First-principles data

Calculations on the gas-phase dissociative electron attachment e⁻ + Al(hfac) → Al + hfac⁻ (hfac: hexafluoroacetylacetonato) with PBE0-D3(BJ)//ωB97X-D3(BJ) (remark: not checked against measurements) yield a thermodynamic energy threshold E_thr at 0 K of 1.19 eV.

Calculations on the reaction [C4H9S]* + MoO2Cl2 → Cl* + [C4H9S]MoO2Cl at a full inhibitor layer of butanethiol (bound by BuSH + OH* → C4H9S* + H2O; 3.3 per nm²) on amorphous HfO2 with 6.7 OH per nm² (1.19 nm² cell, gas at 10 Pa) with transition-state theory on HSE06-D3(BJ)//r2SCAN+rVV10 (remark: not checked against measurements; from a constrained structure, not a true saddle; in the adsorbed product the ligand only bridges to the surface; one patch of a glass that a learned potential made; the constraint may raise the top; the products lie above the transition state; with estimated vibrations) yield a log10 of the backward rate constant (s⁻¹) at 400 °C of 12.2.

Calculations on the reaction Ir(MeCp)* → Ir* + (MeCp)* on Ir(111) with harmonic transition-state theory on optB88-vdW//rev-vdW-DF2 (remark: the same calculation in rev-vdW-DF2 missed its lab check on barriers; DFT didn't follow the whole path) yield a log10 k_fwd (s⁻¹) at 200 °C of -2.7, a log10 k_fwd (s⁻¹) at 300 °C of -0.4, a log10 k_fwd (s⁻¹) at 400 °C of 1.2 and a lg(k_rev/s⁻¹) at 300 °C, site-normalised, unit coverages of 7.8.

With rev-vdW-DF2, we obtain for SiBrCl* → SiCl* + Br* on the Si/Ti-terminated C54-TiSi2(131) surface (lattice parameters a < b < c) (remark: this method missed its lab check; further bonds break past the saddle) an activation energy from the adsorbed reactant of 0.00 eV.

With RPBE//rev-vdW-DF2, we obtain for atomic C adsorbed on Sc/Si-terminated ScSi(010) (axes c < a < b) (remark: the same calculation in rev-vdW-DF2 missed its lab check) a formation energy (reference species: CH4(g), H2(g)) of 2.67 eV.

With r2SCAN, we obtain for a Zn atom (bonded to 4 O; 3.75 Å from the defect) at an O vacancy holding one H (charge -1; as H on metal; the missing O was bonded to 3 In; nearest metals In at 2.0 Å, In at 2.0 Å, In at 2.2 Å, In at 3.3 Å and In at 3.8 Å) in non-crystalline In-Zn oxide of metal composition In:Zn = 2:1 (remark: such values missed their lab check; a learned potential made the glass; the structure isn't a minimum in HSE06; it may ionize in a larger cell; metals trap two of the electrons, and in HSE06 such forms are almost never as stable as charge +1; includes a lasting rearrangement of the glass; the sign means little, as η is near 1) a ⁶⁷Zn quadrupole coupling C_Q (eQV_zz/h) of 17.6 MHz and a η (EFG) of 0.93.

With r2SCAN-D4//ωB97X-D3(BJ), we obtain for the gas-phase DEA pathway of GeH2(GeH3) with GeH2⁻ as the ionic fragment and GeH3 as the neutral fragment (remark: not checked against measurements) a thermodynamic energy threshold E_thr at 0 K of 0.77 eV.

With CCSD(T)//ωB97X-D3(BJ), we obtain for the gas-phase DI channel e⁻ + GeH2FCl → 2e⁻ + GeH2F⁺ + Cl (remark: not checked against measurements) a thermodynamic energy threshold E_thr at 0 K of 12.44 eV.

Calculations on the (v(N) + H(i)) complex in sinoite (disilicon dinitride oxide) (charge -1, spin 1/2, about C1 symmetry, nucleus: Si with 1 H at 1.54 Å, 1 O at 1.66 Å and 2 N at 1.78 to 1.81 Å, with the most spin) with HSE06 (remark: this charge is never the stable one; the isotropic part lacks core polarization) yield a ²⁹Si a_iso of -332 MHz and a ²⁹Si anisotropic HFCC A_aniso (A∥ = A_iso + 2A_aniso) of -24.2 MHz.

With LDA, we obtain for t-phase (P42/nmc) ZrO2 with La and Si dopants on 12.5% and 6.25% of the cation sites and compensating vacancies on 3.12% of the O sublattice (zero external stress, random alloy modelled by one Zr26La4Si2O62 SQS) (remark: not checked against measurements; the tetragonal cell is distorted, and is tetragonal only on average) a smallest pseudocubic lattice constant of 5.100 Å, a median of the three pseudocubic lattice parameters of 5.139 Å and a longest pseudocubic lattice constant of 5.148 Å.

Calculations on a surface O atom (bonded to 2 Si, and to Mg of the adsorbate; 1.7 Å below the adsorbate-free surface's top heavy atom) beside the adsorbed product of the step O-Mg(C5H5)* + H2O → O-Mg(OH)* + CpH (earlier: MgCp2 binds at O-H and loses Cp as CpH) on α-cristobalite SiO2(101) with 4.9 Q³ silanols/nm² (coverage = 0.61/nm2) with r2SCAN+rVV10 (remark: the product may have lower forms) yield a distance from O to its nearest bonded Si neighbour of 1.63 Å, a longest O–Si bond of 1.67 Å and a substrate–adsorbate bond distance d(O–Mg) of 2.30 Å.

Calculations on the gas-phase ion-pair formation e⁻ + TaF5(py) → TaF5⁻ + pyridine⁺ + e⁻ (py: pyridine) with B2GP-PLYP-D3(BJ)//ωB97X-D3(BJ) (remark: not checked against measurements) yield a thermodynamic energy threshold E_thr at 0 K of 9.57 eV.